Formula & Space group & System & Theory & Remark & Result \\
\hline
Cr$_{5}$Se$_{8}$ & #164 & pressure: 2 GPa & GGA-PBE & - & volume 19.4 Å³/atom \\
InPt$_{2}$P & #31 & - & r²SCAN & doubtful: it includes the strain energy of another functional's geometry & formation energy -0.49 eV/atom \\